{"formula": "L12 Cu₃Ag", "sg": "Pm3̄m", "xc": "PET-MAD-S 1.6 (machine-learned potential)", "longitudinal sound velocity v_l (polycrystalline) [km s⁻¹]": 4.366, "speed of sound (shear waves, polycrystal) [km s⁻¹]": 2.173, "Debye temperature from elastic constants [K]": 308.9}